Within RPBE on rescaled r²SCAN geometries, one F atom captured by the Si monovacancy in WSi2 (space group I4/mmm, no. 139) (remark: not checked against measurements) is found to have a log10 of the vacancy-to-host-atom ratio at which half of the fluorine is trapped at 100 °C of -55.9, a log10 of the vacancy-to-host-atom ratio at which half of the fluorine is trapped at 400 °C of -31.0 and a log10 of the vacancy-to-host-atom ratio at which half of the fluorine is trapped at 800 °C of -19.4.
Within r²SCAN+rVV10 on rescaled r²SCAN geometries, F at a vacancy trap on the V sublattice of VC (space group Fm-3m, no. 225) (remark: not checked against measurements; run without spin, though r2SCAN would give the crystal moments; the lone vacancy reconstructs, with host C displaced off the lattice sites) is found to have a log10 of the vacancy-to-host-atom ratio at which half of the fluorine is trapped at 100 °C of -48.4, a log10 of the vacancy-to-host-atom ratio at which half of the fluorine is trapped at 400 °C of -26.5 and a log10 of the vacancy-to-host-atom ratio at which half of the fluorine is trapped at 800 °C of -16.4.
One F atom captured by the N monovacancy in MoN (space group Pnma, no. 62) was studied in RPBE on rescaled r²SCAN geometries (remark: not checked against measurements), where its log10 of the vacancy-to-host-atom ratio at which half of the fluorine is trapped at 100 °C equals -45.7, its log10 of the vacancy-to-host-atom ratio at which half of the fluorine is trapped at 400 °C equals -25.7 and its log10 of the vacancy-to-host-atom ratio at which half of the fluorine is trapped at 800 °C equals -16.5.
Within RPBE on rescaled r²SCAN geometries, one F atom captured by the N monovacancy in NbN (space group P-6m2, no. 187) (remark: not checked against measurements) is found to have a log10 of the vacancy-to-host-atom ratio at which half of the fluorine is trapped at 100 °C of -48.9, a log10 of the vacancy-to-host-atom ratio at which half of the fluorine is trapped at 400 °C of -27.4 and a log10 of the vacancy-to-host-atom ratio at which half of the fluorine is trapped at 800 °C of -17.5.
F trapped at a vacancy of Si in NiSi2 (space group Fm-3m) was studied in r²SCAN+rVV10 on rescaled r²SCAN geometries (remark: not checked against measurements), where its log10 of the vacancy-to-host-atom ratio at which half of the fluorine is trapped at 100 °C equals -16.4, its log10 of the vacancy-to-host-atom ratio at which half of the fluorine is trapped at 400 °C equals -9.6 and its log10 of the vacancy-to-host-atom ratio at which half of the fluorine is trapped at 800 °C equals -6.4.
Within DFT-r2SCAN, one F atom captured by the Ir monovacancy in IrSi (space group Pnma, no. 62) (remark: not checked against measurements) is found to have a log10 of the vacancy-to-host-atom ratio at which half of the fluorine is trapped at 100 °C of -32.4, a log10 of the vacancy-to-host-atom ratio at which half of the fluorine is trapped at 400 °C of -17.9 and a log10 of the vacancy-to-host-atom ratio at which half of the fluorine is trapped at 800 °C of -11.2.